Simulation summary

GW (G0W0 from PBEsol) predicts that Ba2O6SnTi (space group R-3m, No. 166) (on the lattice of Pb2SnTiO6) has a calculated min. direct gap of 4.574 eV.